Computed values

optB86b-vdW on r²SCAN geometries run on Mo3Si [Pm-3n, cubic], Pd_{Si} (remark: not checked against measurements) finished: solution energy (against bulk Pd and bulk Si) = 1.35 eV
rev-vdW-DF2 on r²SCAN+rVV10 geometries run on amorphous SiOₓ with x = 1.5 (modelled as Si44O66), one triplet O2 molecule, at one cell's lowest site, centred 2.83 Å from the nearest atom of the undisturbed glass, closest contact O to O 2.88 Å (remark: not checked against measurements; the glass is a bond-switching model; the search can miss sites where the gas takes an electron or reacts) finished: solution energy (from the free gas, negative if bound) = -0.22 eV
r2SCAN run on magnesium interstitial in amorphous Si4O5N2, q = 0, average of the lowest-energy sites of the cells (remark: not checked against measurements; a learned potential made the glass) finished: solution energy (against bulk Mg) = -0.64 eV, solution energy (against a free Mg atom) = -2.35 eV
PBEsol on r²SCAN geometries run on PtAl2 [Fm-3m, cubic], Ca_{Pt} (remark: not checked against measurements) finished: solution energy (against bulk Ca and bulk Pt) = 3.55 eV
r2SCAN run on Ni2Si [Pnma, orthorhombic], V_Si–Br complex, vacancy creation plus Br insertion beside 10 Ni, HBr dissociating to supply Br and give off H2, removed Si at the pure element's chemical potential (remark: not checked against measurements) finished: solution energy (without zero-point energy) = 5.04 eV, solution energy (with zero-point energy) = 5.04 eV
optB86b-vdW on r²SCAN geometries run on Ta2N [P-31m], Os on N's site, the lowest of the inequivalent sites, rich limits set by the pure elements or spontaneous vacancies, ignoring other compounds (remark: not checked against measurements) finished: solution energy (Ta-rich, Os from bulk Os) = 4.98 eV, solution energy (N-rich, Os from bulk Os) = 8.08 eV
RPBE on r²SCAN geometries run on TiB2 [P6/mmm, hexagonal], Ge_{B} (remark: not checked against measurements; may not be converged with the cell's size) finished: solution energy (against bulk Ge and bulk B) = 4.43 eV
r²SCAN on r²SCAN+rVV10 geometries run on Y2Si2O7 in the amorphous state, one H2O molecule, most stable site in a single supercell, center 2.49 Å from the nearest unperturbed host atom, shortest guest–host distance d(H–O) = 1.58 Å (remark: not checked against measurements; a learned potential made the glass; for the intact gas, which may also react with the glass) finished: solution energy (from the free gas, negative if bound) = -1.48 eV
RPBE on r²SCAN geometries run on yttrium interstitial in amorphous Ta4N, largest-void insertion with ionic relaxation, mean of the per-site values (remark: not checked against measurements; a learned potential made the glass) finished: solution energy (against bulk Y) = 1.31 eV
PBEsol on rescaled r²SCAN geometries run on V [Im-3m, cubic], B_{i}, lowest-energy site, B coordinated by 6 V, relative to α-rhombohedral B (remark: the same calculation in r2SCAN missed its lab check on heats of solution; run without spin, though r2SCAN would give the crystal moments) finished: solution energy (without zero-point energy) = 0.20 eV
HSE06 on r²SCAN geometries run on interstitial Sr in a-Si:H with 10 at.% H, q = +2 e, Fermi level in mid-gap, arithmetic mean over the global-minimum sites of the cells (remark: not checked against measurements; a learned potential made the glass; the glass settled further in some cells) finished: solution energy (against a free Sr atom) = -3.08 eV
r2SCAN run on NbAl3 [I4/mmm, tetragonal], Ag_{Al}, most stable of the symmetry-inequivalent sites (remark: not checked against measurements) finished: solution energy (against bulk Ag and bulk Al) = 1.21 eV
r2SCAN run on ZrN [Fm-3m, cubic], Nb_{Zr}, chemical potentials bounded by the elemental phases or spontaneous vacancy formation, competing compounds not considered (remark: not checked against measurements) finished: solution energy (Zr-rich, Nb from bulk Nb) = 1.21 eV, solution energy (N-rich, Nb from bulk Nb) = -1.01 eV
r2SCAN run on TaN [P-6m2, hexagonal], V_N–I complex, I coordinated by 6 Ta and 8 N, vacancy formation energy included, I from HI releasing H2, removed N referenced to elemental N (remark: not checked against measurements; the small cell strains the trapped impurity, raising its energy) finished: solution energy (without zero-point energy) = 12.88 eV, solution energy (with zero-point energy) = 12.93 eV
PBE0-D3(BJ) on r²SCAN+rVV10 geometries run on silicon-rich hydrogenated amorphous silicon nitride (SiN:H) with 13% H (modelled as Si52N56H16), one He atom, at one cell's lowest site, centred 2.48 Å from the nearest atom of the undisturbed glass, closest contact He to H 2.51 Å (remark: not checked against measurements; the glass is a bond-switching model) finished: solution energy (from the free gas, negative if bound) = -0.04 eV
r²SCAN+rVV10 on rescaled r²SCAN geometries run on TiSi2 [Fddd, orthorhombic], V_Ti–I complex, I coordination: 4 Ti + 10 Si, one Si shifted from Si site to Ti site, includes vacancy creation, reference states: gaseous I2 for I, pure element for removed Ti (remark: not checked against measurements) finished: solution energy (without zero-point energy) = 6.38 eV, solution energy (with zero-point energy from r2SCAN) = 6.40 eV
PBEsol on r²SCAN geometries run on TaC [Fm-3m, cubic], Rh_{Ta} (remark: not checked against measurements) finished: solution energy (against bulk Rh and bulk Ta) = 3.85 eV
optB86b-vdW on r²SCAN geometries run on Ta4N5 [I4/m], Cd on Ta's site, rich limits set by the pure elements or spontaneous vacancies, ignoring other compounds (remark: not checked against measurements) finished: solution energy (Ta-rich, Cd from bulk Cd) = 4.97 eV, solution energy (N-rich, Cd from bulk Cd) = 2.42 eV
PBE0-D3(BJ) on r²SCAN+rVV10 geometries run on Ta2O5 in the amorphous state, one triplet O2 molecule, guest in the most stable position of one cell, its centre 2.25 Å from the nearest atom of the empty glass, nearest guest–host pair O–O at 2.41 Å (remark: not checked against measurements; a learned potential made the glass; the search can miss sites where the gas takes an electron or reacts) finished: solution energy (from the free gas, negative if bound) = 0.56 eV
RPBE on rescaled r²SCAN geometries run on RuTi [Pm-3m, cubic], O_{i}, lowest-energy site, O coordinated by 2 Ru and 4 Ti, relative to gas-phase O2 (remark: not checked against measurements) finished: solution energy (without zero-point energy) = -1.01 eV, solution energy (with zero-point energy from r2SCAN) = -0.97 eV
PBEsol on r²SCAN geometries run on interstitial Ir atom in normal-density a-SiO2 generated by bond switching, q = -1 e, Fermi level in mid-gap, arithmetic mean over the global-minimum sites of the cells (remark: not checked against measurements; the glass is a bond-switching model) finished: solution energy (against bulk Ir) = 5.71 eV, solution energy (against a free Ir atom) = -2.66 eV
r²SCAN on r²SCAN+rVV10 geometries run on Al3O3N in the amorphous state, one N2 molecule, most stable site in a single supercell, center 2.08 Å from the nearest unperturbed host atom, shortest guest–host distance d(N–O) = 2.34 Å (remark: not checked against measurements; a learned potential made the glass; for the intact gas, which may also react with the glass) finished: solution energy (from the free gas, negative if bound) = 2.11 eV
RPBE on r²SCAN geometries run on HfB2 [P6/mmm, hexagonal], Mg_{Hf} (remark: not checked against measurements; may not be converged with the cell's size) finished: solution energy (against bulk Mg and bulk Hf) = 2.50 eV
PBEsol on r²SCAN geometries run on W2C [P-31m], Fe on W's site (remark: not checked against measurements) finished: solution energy (against bulk Fe and bulk W) = 0.59 eV
optB86b-vdW on r²SCAN geometries run on MoSi2 [I4/mmm], K on Mo's site (remark: not checked against measurements; may not be converged with the cell's size) finished: solution energy (against bulk K and bulk Mo) = 7.99 eV
r²SCAN+rVV10 on rescaled r²SCAN geometries run on WN [Pm-3m], C trapped at a vacancy of W, C next to 5 W, including the vacancy's formation, C taken from CH4 with release of H2, removed W referred to the pure element (remark: not checked against measurements) finished: solution energy (without zero-point energy) = 4.58 eV, solution energy (with zero-point energy from r2SCAN) = 4.04 eV
r2SCAN run on MoP [P-6m2, hexagonal], V_Mo–O complex, O coordinated by 2 Mo and 4 P, vacancy formation energy included, O referenced to O2 gas and removed Mo to elemental Mo (remark: not checked against measurements) finished: solution energy (without zero-point energy) = 1.64 eV, solution energy (with zero-point energy) = 1.67 eV
optB86b-vdW on r²SCAN geometries run on NiSi [Pnma], V on Si's site, rich limits set by the pure elements or spontaneous vacancies, ignoring other compounds (remark: not checked against measurements) finished: solution energy (Ni-rich, V from bulk V) = 0.75 eV, solution energy (Si-rich, V from bulk V) = 1.73 eV
PBEsol on r²SCAN geometries run on NiSi2 [Fm-3m, cubic], Ta_{Ni}, chemical potentials bounded by the elemental phases or spontaneous vacancy formation, competing compounds not considered (remark: not checked against measurements) finished: solution energy (Ni-rich, Ta from bulk Ta) = 2.97 eV, solution energy (Si-rich, Ta from bulk Ta) = 1.62 eV
RPBE on r²SCAN geometries run on VN [P-6m2, hexagonal], La_{V}, chemical potentials bounded by the elemental phases or spontaneous vacancy formation, competing compounds not considered (remark: not checked against measurements) finished: solution energy (V-rich, La from bulk La) = 6.89 eV, solution energy (N-rich, La from bulk La) = 4.94 eV
RPBE on r²SCAN geometries run on Pd2Si [P-62m, hexagonal], Ru_{Si}, most stable of the symmetry-inequivalent sites (remark: not checked against measurements) finished: solution energy (against bulk Ru and bulk Si) = 3.26 eV
r2SCAN run on one Fe interstitial in organosilicate glass (SiCOH) with one CH3 per Si, q = +1 e, Fermi level in mid-gap, arithmetic mean over the global-minimum sites of the cells (remark: not checked against measurements; the glass is a bond-switching model) finished: solution energy (against bulk Fe) = 3.17 eV, solution energy (against a free Fe atom) = -1.46 eV